Simulation summary

r2SCAN with independent particles and vdW-DF-cx's gap, at long wavelengths run on BaHgOTe in Cmc21, no. 36 finished: static birefringence Δn (IPA) = 0.763, index of refraction n(λ → ∞) at the independent-particle level = 2.81
vdW-DF-cx run on NaInZrBr6 in R3, no. 146 finished: volume = 31.6 A^3/atom
r²SCAN run on KNO3 in P63/mmc, no. 194 finished: enthalpy of formation = -1.03 eV atom⁻¹ [experiment: KNO3 (Pnma): formation enthalpy = -495 kJ/mol, or -1.03 eV/atom (298 K)]
r²SCAN run on SrYS2 in R-3m, no. 166 finished: D_calc = 4.18 g/cm^3, decomposition energy (negative if stable) = 22 meV/atom, DOS(EF) = 0.25 per eV per atom
r²SCAN run on Na2BeSi2O6 in I-42m, no. 121 finished: enthalpy of formation = -2.75 eV atom⁻¹
the Bethe-Salpeter equation (on r2SCAN's bands) run on kyawthuite (BiSbO4) finished: S1 exciton binding energy (BSE) = 0.428 eV, ΔEST = 111.7 meV
r2SCAN, of the electrons alone, at long wavelengths run on CsAlO2 in Fd-3m, no. 227 finished: refr. index = 1.754, birefringence = 0.000
r2SCAN+rVV10 run on cubic ThO2 finished: D_calc = 10.05 g/cm^3, decomposition energy (negative if stable) = -372 meV/atom, crystal binding energy relative to isolated atoms = 8.27 eV atom⁻¹ [experiment: density = 10 g/cm³ (face-centred cubic), cohesive energy = 8.022 eV per atom (heats of formation)]
r2SCAN+rVV10, for the best-conducting or the mean polarisation run on BaRh2P2 in I4/mmm, no. 139, wavelength: 633, thickness: 10 finished: first plasmon energy Ep (best-conducting or mean polarisation) = 11.47 eV
derived from HSE06 and from r2SCAN's bands fitted to HSE06's (with spin-orbit coupling) run on LiCu3O2 in R-3m, no. 166, temperature: 300, bands: hse06, carriers: holes, doping: 19 finished: computed band gap in the presence of spin-orbit coupling = 2.54 eV
r²SCAN run on LaRh3B2 in P6/mmm, no. 191 finished: frequency of the highest optical mode at q = 0 neglecting LO–TO splitting = 549 cm⁻¹, min. optical phonon freq. = 108 cm⁻¹, La vibrational wavenumber (in phase with its own images) = 102 cm⁻¹
HSE run on Mg2GeO4 in Fd-3m finished: net magnetization = 0.00 Bohr magnetons per atom
r²SCAN run on Ba2Pd2Si in Fdd2, no. 43 finished: net magnetization = 0.00 Bohr magnetons per atom
HSE run on tetragonal PbTiO3 in P4mm finished: computed smallest direct band-gap energy Eg,dir = 3.57 eV
r2SCAN+rVV10 run on B2 VRu finished: enthalpy of formation = -0.31 eV atom⁻¹
r²SCAN run on CaMg4Ge3 in P4/mmm, no. 123 finished: net magnetization = 0.00 Bohr magnetons per atom